First-principles data

TiMoTe4 (P-3m1), As substituting for Te (site 1 of 4), 1 in 24 | HSE06 | density of states within about 0.4 eV of the Fermi level: 0.185 states/eV per atom
Y₅Ir₂In₄ (Pbam, No. 55) | PBEsol | density of states within about 0.4 eV of the Fermi level: 0.576 states/eV per atom
perovskite LiEuH₃, Al_Li defect, 1 of 7 replaced | HSE03 | density of states within about 0.4 eV of the Fermi level: 0.115 states/eV per atom | spin polarisation near the Fermi level: 80.55 % | net spin moment of the cell: 50.93 μB | largest spin moment on one atom: 6.954 μB
Mg₅Si₃ (I4/mcm, No. 140), Pb_Si defect (5-fold site), with 16.7% lead | optB88-vdW | density of states within about 0.4 eV of the Fermi level: 0.384 states/eV per atom
YZnGa₅ (P4/mmm, No. 123), Sn_Ga defect (11-fold site), 1 of 20 replaced | r2SCAN | density of states within about 0.4 eV of the Fermi level: 0.343 states/eV per atom
Y3Au2Ga (P4/mmm), neutral Ga-on-Au antisite, 24-atom cell | r2SCAN+SOC | density of states within about 0.4 eV of the Fermi level: 0.551 states/eV per atom
LiNi₂Si (Fm-3m, No. 225), Ge_Si defect, 1 of 8 replaced | HSE06 | density of states within about 0.4 eV of the Fermi level: 0.430 states/eV per atom
L10 CoPt (P4/mmm), Bi substituting for Pt, 1 in 16 | PBEsol | density of states within about 0.4 eV of the Fermi level: 1.178 states/eV per atom | spin polarisation near the Fermi level: -58.42 % | net spin moment of the cell: 34.4 μB | largest spin moment on one atom: 1.881 μB